Task: estimate the revTPSS result for a neutral vacancy on the Ge sublattice (site 2 of 5) in SnGe$_{11}$ [C222] (24-atom cell).
Answer: electronic DOS in a window of about ±0.4 eV centered on the Fermi energy 0.213 states/eV per atom

Q: What does BEEF-vdW give for a neutral Ni vacancy in YNiSi [I41md] (30-atom cell)?
A: The electronic DOS in a window of about ±0.4 eV centered on the Fermi energy is 0.718 states/eV per atom.

Task: estimate the HSE06 result for a Cu-on-Ag substitution in Ag$_2$La$_5$Sb [I4/mcm] (1 in 8).
Answer: electronic DOS in a window of about ±0.4 eV centered on the Fermi energy 0.901 states/eV per atom

Q: What does r²SCAN give for a Bi-on-Ru substitution in K2NiF4-type SRO214 (1 in 5)?
A: The electronic DOS in a window of about ±0.4 eV centered on the Fermi energy is 0.377 states/eV per atom.

Q: What does SG4 give for IrLa$_6$P$_2$Se$_3$ [P$\bar{1}$]?
A: The electronic DOS in a window of about ±0.4 eV centered on the Fermi energy is 0.498 states/eV per atom.

Q: What does SCAN+rVV10 give for NbW2Mo5 [I4/mmm]?
A: The electronic DOS in a window of about ±0.4 eV centered on the Fermi energy is 0.460 states/eV per atom.

Task: estimate the BLYP result for a neutral Ir vacancy in Ir2HgO6 [P-31m] (27-atom cell).
Answer: electronic DOS in a window of about ±0.4 eV centered on the Fermi energy 0.656 states/eV per atom, net μ$_{spin}$ per cell 0.000 μ_B and maximum local spin moment 0.002 μ_B

Task: estimate the HSE06 result for AuNi$_3$Hf$_4$ [Pm].
Answer: electronic DOS in a window of about ±0.4 eV centered on the Fermi energy 0.483 states/eV per atom

Task: estimate the r²SCAN result for Sn substituting for Ti (14-fold site) in Ti [P6/mmm] (1 in 36) (remark: doubtful: the average over energy may be far from the value at the Fermi level itself, and can even change the other way).
Answer: electronic DOS in a window of about ±0.4 eV centered on the Fermi energy 1.021 states/eV per atom

Task: estimate the HISS result for a neutral Pt-on-Ag antisite defect in AgPtRu$_2$ [Cm] (36-atom cell).
Answer: electronic DOS in a window of about ±0.4 eV centered on the Fermi energy 0.622 states/eV per atom

Q: What does mBEEF give for an In-on-Al substitution (next to 8 Al and 4 Nb) in Al$_5$NbTi$_2$ [I4/mmm] (1 in 25)?
A: The electronic DOS in a window of about ±0.4 eV centered on the Fermi energy is 0.536 states/eV per atom.

Q: What does r²SCAN give for In$_5$Co [I4/mcm]?
A: The electronic DOS in a window of about ±0.4 eV centered on the Fermi energy is 0.456 states/eV per atom.